{"formula": "Si-I", "case": "Hf_i defect, charge +2, spin 1, about C3v symmetry, nucleus: Si with 4 Si at 2.35 to 2.52 Å and 1 Hf at 2.78 Å, 2.78 Å from the atom with the most spin, mean of 3 alike", "xc": "PBEsol on HSE06 geometries", "remark": "the ground state is unsure; the isotropic part lacks core polarization", "A_iso(²⁹Si) [MHz]": 1.21, "²⁹Si anisotropic hyperfine parameter b (with A∥ = a + 2b) [MHz]": -1.75}
{"formula": "gaseous GeFCl", "case": "name: chlorofluorogermylene", "xc": "binary-encounter-Bethe (BEB) theory on Hartree-Fock orbitals with an ωB97M-V threshold", "remark": "not checked against measurements", "electron impact energy at maximum σ_ion [eV]": 76}
{"formula": "SiCl2I2(ads) → SiClI2(ads) + Cl(ads) on NiSi(111) with mixed Ni/Si termination", "xc": "harmonic transition-state theory on optB88-vdW//rev-vdW-DF2", "remark": "the same calculation in rev-vdW-DF2 missed its lab check on barriers; a lower path, on which other bonds change too, may exist; only an estimate, as no saddle converged", "log10 k_fwd (s⁻¹) at 200 °C": 7.1, "log10 k_fwd (s⁻¹) at 300 °C": 8.0, "log10 k_fwd (s⁻¹) at 400 °C": 8.7, "base-10 logarithm of the per-site reverse rate constant in s⁻¹ at 300 °C and unit coverages": -6.8, "log₁₀ of the surface reaction probability per collision from the gas phase at 300 °C": -2.8}
{"formula": "Cu", "sg": "Fm-3m", "case": "free-standing 5.06 nm thick (110) film, 40 atomic layers, 300 K, current along [001]", "xc": "PBEsol on rescaled r2SCAN geometries", "remark": "not checked against measurements", "ballistic electrical conductance per unit transverse length [G₀/nm]": 64.7, "ballistic conductance normalised to cross-sectional area [×10¹⁵ S/m²]": 0.995, "ballistic conductance per unit area relative to bulk": 0.889, "electrical conductivity normalized to the bulk value for the same constant relaxation time": 0.815}
{"formula": "WC", "sg": "P-6m2", "case": "Li migration by the vacancy mechanism, on W's site, paired with a vacancy of W, rich limits set by the pure elements or spontaneous vacancies, ignoring other compounds", "xc": "PBEsol on r2SCAN geometries", "remark": "the same calculation in r2SCAN missed its lab check; diffusion in real samples may be far faster", "Ea for diffusion, equilibrium cv, W-rich [eV]": 9.30, "Ea for diffusion, equilibrium cv, C-rich [eV]": 8.81}
{"formula": "amorphous oxide with a metal composition of In:Ga:Zn = 1:1:2", "case": "O atom (neighbours Zn at 1.91 Å (which has 4 O), In at 2.05 Å (5 O), In at 2.26 Å (6 O)), quenched structure 1, no defects, broadening of 1 eV, energy axis shifted so the ZnO peak matches experiment", "xc": "r2SCAN with half a core hole", "remark": "such values missed their lab check; a learned potential made the glass", "rising-edge energy at 0.25 Mb in the O K-edge absorption spectrum [eV]": 530.80, "center of mass of the O K-edge XAS spectrum between 528 and 548 eV [eV]": 538.35, "O K-edge XANES peak energy (peak 1 of 5) [eV]": 533.8, "photon energy of O K-edge absorption peak 2 of 5 [eV]": 536.4, "O K-edge absorption peak energy (3rd of 5 peaks) [eV]": 538.4, "position of the 4th of 5 absorption peaks at the O K edge [eV]": 540.3}
{"formula": "freestanding HfO2 membrane with (111) faces and 5 cation layers, derived from the polar oIII polymorph (Pca2_1)", "case": "polar axis ∥ c, 1×2 cell (90 Å²), OH⁻ adsorption on the (+) face and H⁺ adsorption on the (−) face, 3 each per cell", "xc": "r2SCAN+rVV10", "remark": "not checked against measurements", "average Bader charge per cation in cation layer 1 from the P+ surface [e]": 2.64, "average Bader charge per cation in cation layer 2 from the P+ surface [e]": 2.66, "average Bader charge per cation in cation layer 3 from the P+ surface [e]": 2.66, "average Bader charge per cation in cation layer 4 from the P+ surface [e]": 2.66, "average Bader charge per cation in cation layer 5 from the P+ surface [e]": 2.64}
{"formula": "wurtzite GaN", "sg": "P63mc", "case": "As on N's site next to interstitial F, charge -1, atom: As with 4 Ga at 2.24 to 2.26 Å, part of the defect", "xc": "PBEsol ΔSCF on r2SCAN geometries", "remark": "such values missed their lab check", "As 3d core-level shift with respect to As_Ga in the +2 charge state [eV]": -5.02}